Ba8SrPt4 [C2/m]
functional: r²SCAN
states at the Fermi level: 0.52 per eV per atom

Ba8Sb5S [I-4]
functional: r2SCAN+rVV10
states at the Fermi level: 0.67 per eV per atom